First-principles data

We ran DFT-r2SCAN on Mg3TaN3 [Cmcm, orthorhombic] (+1% biaxial strain parallel to (100)) and found that its average volume per atom is 13.2 Å³ per atom.

When PdNi2Al [P4/mmm, tetragonal] (-1.5% uniaxial strain parallel to [001]) is calculated with WC, the near-Fermi-level density of states (DOS, window half-width ≈ 0.2 eV) is 1.012 states/eV per atom, the average band velocity magnitude at EF is 2.460 10⁵ m/s, the spin polarization around the Fermi energy is -22.15 % and the maximum local spin moment is 0.205 Bohr magnetons.

In the lab, unstrained Cu2ZnSiS4 (wurtz-stannite, Pmn21) shows a smallest direct gap of 3.48 eV (single crystal, E parallel to c, extrapolated to 0 K, piezoreflectance). We ran DFT-HSE06 on Cu2ZnSiS4 (copper zinc silicon sulfide) [Pmn2_1, orthorhombic] (+2.25% strain along the [001] axis, no transverse cell relaxation) and found that its calculated direct gap Eg,dir is 2.613 eV.

We ran DFT-PBEsol on Mg2InNbO6 [R3, rhombohedral] and found that its electron effective mass is 1.12 m_e.